Simulation summary

With r2SCAN+rVV10, we obtain for C/W(100) (single adatom) (remark: the slab's magnetism may be an artefact) a shortest distance to an W atom at the transition state of the lowest-barrier hop of 1.99 Å, an elevation above the unadsorbed surface's outermost atom at the activated state of the easiest hop of 0.30 Å, an atoms-in-molecules (AIM) charge at the saddle point of the minimum-barrier hop of -1.34 e and an abs(m_s) of the adatom from Hirshfeld partitioning, saddle point of the lowest-barrier hop of 0.00 μB.